Compound  Symmetry  Method  Result
Sn12As2P7  P-3m1  r2SCAN meta-GGA  width of the photon-energy interval showing hyperbolic behaviour 0.00 eV; C* (CIE L*C*h) 2; L* 88; CIE a* 1; CIE 1976 colour parameter b* -1; minimum plasma energy over polarizations 3.37 eV
LuIrSi  Pnma  r2SCAN meta-GGA  width of the photon-energy interval showing hyperbolic behaviour 0.00 eV; C* (CIE L*C*h) 2; L* 71; CIE a* 0.00; CIE 1976 colour parameter b* -2; minimum plasma energy over polarizations 1.95 eV
Ru2AuAl3  P4/mmm  r2SCAN meta-GGA  width of the photon-energy interval showing hyperbolic behaviour 0.00 eV; C* (CIE L*C*h) 5; L* 73; CIE a* -4; CIE 1976 colour parameter b* 3; minimum plasma energy over polarizations 4.26 eV
CaRh2Si2  I4/mmm  r2SCAN+rVV10  width of the photon-energy interval showing hyperbolic behaviour 0.00 eV; C* (CIE L*C*h) 9; L* 76; CIE a* 0.00; CIE 1976 colour parameter b* 9; minimum plasma energy over polarizations 4.18 eV
CaCu2Ge2  I4/mmm  r2SCAN meta-GGA  width of the photon-energy interval showing hyperbolic behaviour 0.00 eV; L* 67; CIE 1976 colour parameter b* -5; minimum plasma energy over polarizations 5.47 eV; −ε′/ε″ (633 nm) 0.00; reflectivity at 633 nm 36 %
molybdenum tetrasulfide  R-3  r2SCAN meta-GGA  width of the photon-energy interval showing hyperbolic behaviour 0.00 eV; C* (CIE L*C*h) 8; L* 49; CIE a* 7; CIE 1976 colour parameter b* 3; minimum plasma energy over polarizations 0.02 eV
CaPtSn  Pnma  r2SCAN meta-GGA  width of the photon-energy interval showing hyperbolic behaviour 0.00 eV; C* (CIE L*C*h) 14; L* 73; CIE a* 13; CIE 1976 colour parameter b* 5; minimum plasma energy over polarizations 3.10 eV
Y2RuIn  P4/mmm  r2SCAN meta-GGA  width of the photon-energy interval showing hyperbolic behaviour 0.00 eV; C* (CIE L*C*h) 1; L* 76; CIE a* 0.00; CIE 1976 colour parameter b* 1; minimum plasma energy over polarizations 3.98 eV
monoclinic Nb6C5  -  r2SCAN meta-GGA  width of the photon-energy interval showing hyperbolic behaviour 0.00 eV; C* (CIE L*C*h) 6; L* 81; CIE a* 0.00; CIE 1976 colour parameter b* 6; minimum plasma energy over polarizations 3.37 eV
MgHgIn  P4mm  r2SCAN meta-GGA  width of the photon-energy interval showing hyperbolic behaviour 0.00 eV; C* (CIE L*C*h) 1; L* 95; CIE a* -1; CIE 1976 colour parameter b* -1; minimum plasma energy over polarizations 7.26 eV
YGeS  P4/nmm  r2SCAN+rVV10  width of the photon-energy interval showing hyperbolic behaviour 0.84 eV; C* (CIE L*C*h) 21; L* 76; CIE a* 0.00; CIE 1976 colour parameter b* 21; minimum plasma energy over polarizations 1.23 eV
LiNiSb  P-43m  r2SCAN meta-GGA  width of the photon-energy interval showing hyperbolic behaviour 0.00 eV; C* (CIE L*C*h) 24; L* 73; CIE a* 6; CIE 1976 colour parameter b* 24; minimum plasma energy over polarizations 3.92 eV
BaCd2Ge2  I4/mmm  r2SCAN+rVV10  width of the photon-energy interval showing hyperbolic behaviour 0.00 eV; C* (CIE L*C*h) 1; L* 76; CIE a* -1; CIE 1976 colour parameter b* 0.00; minimum plasma energy over polarizations 2.92 eV
LiSn  Pm-3m  r2SCAN meta-GGA  width of the photon-energy interval showing hyperbolic behaviour 0.00 eV; C* (CIE L*C*h) 2; L* 97; CIE a* 0.00; CIE 1976 colour parameter b* 2; minimum plasma energy over polarizations 9.21 eV
ThTe4  P4/mcc  r2SCAN meta-GGA  width of the photon-energy interval showing hyperbolic behaviour 0.00 eV; C* (CIE L*C*h) 5; L* 72; CIE a* -4; CIE 1976 colour parameter b* 3; fraction of incident solar radiation absorbed by a flat surface 58 %
CaPt2Si2  I4/mmm  r2SCAN meta-GGA  width of the photon-energy interval showing hyperbolic behaviour 0.00 eV; C* (CIE L*C*h) 20; L* 80; CIE a* -1; CIE 1976 colour parameter b* 20; minimum plasma energy over polarizations 4.92 eV
MgIn2  I4/mmm  r2SCAN meta-GGA  width of the photon-energy interval showing hyperbolic behaviour 0.00 eV; C* (CIE L*C*h) 0.00; L* 96; CIE a* 0.00; CIE 1976 colour parameter b* 0.00; minimum plasma energy over polarizations 8.19 eV
YIn2Te  P4/mmm  r2SCAN+rVV10  width of the photon-energy interval showing hyperbolic behaviour 0.00 eV; C* (CIE L*C*h) 3; L* 88; CIE a* 0.00; CIE 1976 colour parameter b* 3; minimum plasma energy over polarizations 2.92 eV
delta-Sb2Te  -  r2SCAN meta-GGA  width of the photon-energy interval showing hyperbolic behaviour 0.00 eV; C* (CIE L*C*h) 4; L* 86; CIE a* 1; CIE 1976 colour parameter b* -3; fraction of incident solar radiation absorbed by a flat surface 36 %
SrCu  P6_3/mmc  r2SCAN meta-GGA  width of the photon-energy interval showing hyperbolic behaviour 0.00 eV; C* (CIE L*C*h) 19; L* 84; CIE a* 1; CIE 1976 colour parameter b* 19; minimum plasma energy over polarizations 3.90 eV
CaPtGe  Pnma  r2SCAN meta-GGA  width of the photon-energy interval showing hyperbolic behaviour 0.00 eV; C* (CIE L*C*h) 19; L* 76; CIE a* 1; CIE 1976 colour parameter b* 19; minimum plasma energy over polarizations 3.28 eV
ReTcP  Pnma  r2SCAN meta-GGA  width of the photon-energy interval showing hyperbolic behaviour 0.00 eV; C* (CIE L*C*h) 5; L* 78; CIE a* 5; CIE 1976 colour parameter b* -2; minimum plasma energy over polarizations 3.62 eV
Nb4Mo3Pd  Im-3m  r2SCAN+rVV10  width of the photon-energy interval showing hyperbolic behaviour 0.00 eV; C* (CIE L*C*h) 3; L* 84; CIE a* 3; CIE 1976 colour parameter b* 2; minimum plasma energy over polarizations 5.57 eV
ThHSe  P4/nmm  r2SCAN+rVV10  width of the photon-energy interval showing hyperbolic behaviour 0.00 eV; C* (CIE L*C*h) 17; L* 50; CIE a* 7; CIE 1976 colour parameter b* -15; minimum plasma energy over polarizations 2.96 eV
TiBF  P-3m1  r2SCAN+rVV10  width of the photon-energy interval showing hyperbolic behaviour 0.73 eV; C* (CIE L*C*h) 8; L* 67; CIE a* -4; CIE 1976 colour parameter b* -6; minimum plasma energy over polarizations 0.06 eV
LiHfCu4  F-43m  r2SCAN meta-GGA  width of the photon-energy interval showing hyperbolic behaviour 0.00 eV; C* (CIE L*C*h) 10; L* 81; CIE a* 2; CIE 1976 colour parameter b* 10; minimum plasma energy over polarizations 4.37 eV
Na2CaHg  P4mm  r2SCAN+rVV10  width of the photon-energy interval showing hyperbolic behaviour 0.00 eV; C* (CIE L*C*h) 8; L* 92; CIE a* -1; CIE 1976 colour parameter b* 8; minimum plasma energy over polarizations 4.27 eV
NbFeB  P-62m  r2SCAN meta-GGA  width of the photon-energy interval showing hyperbolic behaviour 0.00 eV; C* (CIE L*C*h) 1; L* 78; CIE a* 0.00; CIE 1976 colour parameter b* -1; minimum plasma energy over polarizations 1.76 eV
NbSiS4  C2/m  r2SCAN meta-GGA  width of the photon-energy interval showing hyperbolic behaviour 0.28 eV; C* (CIE L*C*h) 9; L* 49; CIE a* 8; CIE 1976 colour parameter b* -5; minimum plasma energy over polarizations 0.13 eV
SrMg8Pt  P4/m  r2SCAN meta-GGA  width of the photon-energy interval showing hyperbolic behaviour 0.00 eV; C* (CIE L*C*h) 3; L* 88; CIE a* 2; CIE 1976 colour parameter b* 2; minimum plasma energy over polarizations 4.93 eV
cubic nickel diarsenide  -  r2SCAN meta-GGA  width of the photon-energy interval showing hyperbolic behaviour 0.00 eV; C* (CIE L*C*h) 1; L* 82; CIE a* -1; CIE 1976 colour parameter b* 0.00; minimum plasma energy over polarizations 2.38 eV
Al6PbSi4  R-3c  r2SCAN meta-GGA  width of the photon-energy interval showing hyperbolic behaviour 0.00 eV; C* (CIE L*C*h) 0.00; L* 93; CIE a* 0.00; CIE 1976 colour parameter b* 0.00; minimum plasma energy over polarizations 4.71 eV